DFT (r2SCAN) run on CsLaO12P4 (100) surface in P2_1, outermost layer O, subsurface a half-occupied layer of O and PO finished: outward relaxation of surface O atoms relative to the slab center = 0.05 Å
DFT (r2SCAN) run on hexagonal plutonium(III) hydride (10-10) surface in P6_3/mmc, outermost layer a half-occupied layer of H, subsurface PuH2 finished: outward relaxation of surface H atoms relative to the slab center = 0.07 Å
DFT (r2SCAN) run on europium rhodium phosphide (EuRh2P2) in I4/mmm, (001) face, outermost layer a half-occupied layer of Eu, subsurface P finished: outward relaxation of surface Eu atoms relative to the slab center = -0.01 Å
DFT (r2SCAN) run on Zr3ZnO in Cmcm, (010) surface, ending in half a plane of O over Zr finished: outward relaxation of surface O atoms relative to the slab center = -0.29 Å
DFT (r2SCAN) run on B27 CuY (100) surface, outermost layer Y, subsurface Cu finished: outward relaxation of surface Y atoms relative to the slab center = -0.19 Å
DFT (r2SCAN) run on Sr11In3Al4 in Fm-3m, (110) surface, ending in 2 In over 2 Sr and 5 Sr finished: outward relaxation of surface In atoms relative to the slab center = -0.70 Å
DFT (r2SCAN) run on tantalum niobium carbide (Ta2NbC3) in Immm, (101) face, outermost layer TaC, subsurface NbC finished: outward relaxation of surface C atoms relative to the slab center = 0.02 Å, outward relaxation of surface Ta atoms relative to the slab center = -0.22 Å
r2SCAN+rVV10 run on Ga2Se4Te (110) surface in I4/m, outermost layer a half-occupied layer of Te, subsurface Se finished: outward relaxation of surface Te atoms relative to the slab center = -0.39 Å
DFT (r2SCAN) run on tungsten cobalt phosphide (WCoP2) in P6_3/mmc, (0001) face, outermost layer a half-occupied layer of Co, subsurface P finished: outward relaxation of surface Co atoms relative to the slab center = -0.23 Å
r2SCAN+rVV10 run on HgIn4SeTe2 (001) surface in P2/m, outermost layer a half-occupied layer of HgTe, subsurface 2 In finished: outward relaxation of surface Hg atoms relative to the slab center = -0.10 Å, outward relaxation of surface Te atoms relative to the slab center = 0.04 Å
DFT (r2SCAN) run on yttrium iron gallium carbide (Y2FeGaC) in P4/mmm, (001) face, outermost layer a half-occupied layer of FeGa, subsurface Y2C finished: outward relaxation of surface Fe atoms relative to the slab center = -0.12 Å, outward relaxation of surface Ga atoms relative to the slab center = -0.02 Å
r2SCAN+U run on nickel gold fluoride (NiAu2F8) in P2_1/c, (011) face, outermost layer F, subsurface F, Au, F and F finished: outward relaxation of surface F atoms relative to the slab center = -0.23 Å
DFT (r2SCAN) run on AgFSeSr (001) surface in P4/nmm, outermost layer a half-occupied layer of Ag, subsurface Se finished: outward relaxation of surface Ag atoms relative to the slab center = -0.76 Å
r2SCAN+rVV10 run on Ba2OTe (100) surface in P4/nmm, outermost layer Ba2OTe, subsurface Ba2OTe finished: outward relaxation of surface O atoms relative to the slab center = -0.10 Å, outward relaxation of surface Te atoms relative to the slab center = -0.12 Å
DFT (r2SCAN) run on Ti-Ni-Pd compound Ti4NiPd in P4/mmm, (100) face, outermost layer a half-occupied layer of Ti2Pd, subsurface Ti2Ni finished: outward relaxation of surface Ti atoms relative to the slab center = -0.26 Å, outward relaxation of surface Pd atoms relative to the slab center = -0.04 Å
r2SCAN+U run on dirubidium uranium hexafluoride (Rb2UF6) in Cmcm, (010) face, outermost layer 2 F, subsurface 2 Rb finished: outward relaxation of surface F atoms relative to the slab center = -0.13 Å
DFT (r2SCAN) run on AgF4OV (100) surface in P2_1/c, outermost layer F (out of VF), subsurface 2 F, V (out of VF) and AgO finished: outward relaxation of surface F atoms relative to the slab center = -0.10 Å
DFT (r2SCAN) run on O4Se4TiY4 (010) surface in C2/m, outermost layer Se (out of O4Se4TiY4), subsurface Y4TiO4Se3 (out of O4Se4TiY4) and O4Se4TiY4 finished: outward relaxation of surface Se atoms relative to the slab center = -0.15 Å
r2SCAN+rVV10 run on tin(IV) selenide (SnSe2) in R-3m, (10-17) face, outermost layer Se, subsurface Sn finished: outward relaxation of surface Se atoms relative to the slab center = -0.10 Å
DFT (r2SCAN) run on ruthenium phosphide (RuP3) in P-1, (100) face, outermost layer P, subsurface 2 P finished: outward relaxation of surface P atoms relative to the slab center = 0.09 Å
DFT (r2SCAN) run on D03 LaMg3 (110) surface, outermost layer LaMg3, subsurface LaMg3 finished: outward relaxation of surface La atoms relative to the slab center = -0.04 Å
DFT (r2SCAN) run on EuPd2P2 in I4/mmm, (101) surface, ending in half a plane of Eu over Pd finished: outward relaxation of surface Eu atoms relative to the slab center = -0.20 Å
r2SCAN+rVV10 run on Bi4P6Se18 (001) surface in P-1, outermost layer Se, subsurface Se and 3 Se finished: outward relaxation of surface Se atoms relative to the slab center = 0.12 Å
DFT (r2SCAN) run on L21 Pd2SnTi (110) surface, outermost layer Pd2SnTi, subsurface Pd2SnTi finished: outward relaxation of surface Pd atoms relative to the slab center = -0.14 Å, outward relaxation of surface Ti atoms relative to the slab center = -0.08 Å, outward relaxation of surface Sn atoms relative to the slab center = 0.17 Å
DFT (r2SCAN) run on B1 scandium monosulphide (110) surface, outermost layer ScS, subsurface ScS finished: outward relaxation of surface Sc atoms relative to the slab center = -0.26 Å, outward relaxation of surface S atoms relative to the slab center = 0.09 Å
DFT (r2SCAN) run on kullerudite (nickel diselenide), (100) face, outermost layer a half-occupied layer of Ni, subsurface Se finished: outward relaxation of surface Ni atoms relative to the slab center = -1.80 Å
DFT (r2SCAN) run on Zr2Co in I4/mcm, (211) surface, ending in Co over Zr finished: outward relaxation of surface Co atoms relative to the slab center = -0.25 Å
DFT (r2SCAN) run on iron copper antimonide (FeCuSb) in P4/nmm, (101) face, outermost layer Cu, subsurface Fe finished: outward relaxation of surface Cu atoms relative to the slab center = -0.40 Å
r2SCAN+rVV10 run on C2H6K3O8P (1-10) surface in P-1, outermost layer H (out of HO), subsurface a half-occupied layer of H2O2, O (out of HO), H (out of HO), K, a half-occupied layer of H2O2, KH, O (out of HO) and O finished: outward relaxation of surface H atoms relative to the slab center = 0.05 Å
DFT (r2SCAN) run on gadolinium orthoaluminate perovskite (100) surface in Pnma, outermost layer 2 O, subsurface Gd, Al2O2, Gd, 2 O, 2 O, Gd and Al2O finished: outward relaxation of surface O atoms relative to the slab center = -0.20 Å
r2SCAN+rVV10 run on rock-salt LaSb in Fm-3m, (111) surface, ending in half a plane of Sb over La finished: outward relaxation of surface Sb atoms relative to the slab center = -0.22 Å
r2SCAN+rVV10 run on C5H6O6U (10-1) surface in P2_1/c, outermost layer a half-occupied layer of O, subsurface H (out of HCO2), O (out of UH2C3O2), a half-occupied layer of H, UH2C3O (out of UH2C3O2), CO, CO2 (out of HCO2), H, a half-occupied layer of O and H finished: outward relaxation of surface O atoms relative to the slab center = -0.09 Å